Computed values

Calculations on interstitial F at the coincidence interface of Si-terminated NiSi2(111) with Ti-terminated TiN(111) (0.88 nm² of interface per solute atom, surface cell ratio 7:12, relative rotation 10.9°, residual TiN strain -2.8% / -2.8%) with RPBE (remark: the same calculation in r2SCAN missed its lab check; an idealized interface, with no sites tried inside the TiN; the conductor would break within itself first) yield a Rice-Wang change in work of separation per solute atom, solute on the NiSi2 fracture surface (negative if embrittling) of -1.61 eV. With HSE06+rVV10 on r2SCAN+rVV10 geometries, we obtain for one Co atom on free-standing graphene with a single C vacancy whose 3 rim atoms are replaced by N (remark: the same calculation in r2SCAN+rVV10 missed its lab check) a depth of the deepest binding site below the free-atom energy (positive if bound) of 4.18 eV, a penetration transition-state energy vs. free atom of -2.46 eV, an energy of the lowest-energy site referenced to the adatom on the pristine sheet of -3.91 eV and an energy at the through-sheet saddle point with respect to an adatom on the defect-free sheet of -2.19 eV.